DFT results

Compound; System; Method; Remark; Log10 of the net rate per site in s⁻¹, ignoring competing reactions (150 °C); Log10 of the net rate per site in s⁻¹, ignoring competing reactions (250 °C); Log10 of the net rate per site in s⁻¹, ignoring competing reactions (350 °C)
methyl-terminated amorphous SiO2 with residual OH (2.8 Si-CH3 and 1.4 OH per nm²), a model of SiOCH; "reaction [C2H3O2]* + Ru(dmpd)2 → dmpd* + [C2H3O2]Ru(dmpd) (Ru(dmpd)2 = bis(2,4-dimethylpentadienyl)ruthenium) at a full inhibitor layer of acetic acid (bound by AcOH + OH* → C2H3O2* + H2O; 0.7 per nm²), at a gas pressure of 10 Pa, in a 1.45 nm² simulation cell"; transition-state theory on HSE06-D3(BJ)//r2SCAN+rVV10; "not checked against measurements; a higher saddle may lie on the way; a spectator ligand has slipped on or left its metal; from a constrained structure, not a true saddle; one patch of a glass that a learned potential made; the by-product is still bonded; the slab may have a lower form; with estimated vibrations"; -40.3; -32.8; -27.6